[r2SCAN meta-GGA] ZrCoPt2 [P4/mmm, No. 123]: bulk modulus = 208 GPa
[r2SCAN+rVV10] Y4CSb2 [I4/mmm, No. 139]: bulk modulus = 75 GPa